According to r2SCAN+rVV10, the band of the wag of CH2 bonded to C and Si (mixed with the rock of CH3 bonded to C; one mode per cell) at the reacting site after the step O-H* + Si(nPr)Cl3 → O-Si(nPr)Cl2* + HCl on hydroxylated monoclinic HfO2(-111), with 2.3 terminal OH and 2.3 bridging OH per nm² (1.3 nm² cell) (remark: not checked against measurements; the product may have lower forms) has an infrared intensity (per cell, field normal to the surface) of 1.0 km/mol.